At the PBEsol level, zinc-blende AlP [F-43m] ([001] axis strained uniaxially by +1%) shows a mean electron mass of 0.32 m_e. At the PBEsol level, sphalerite-type CdTe shows a mean electron mass of 0.05 m_e. Measurements on it find an electron mass of 0.11 m_e (density-of-states).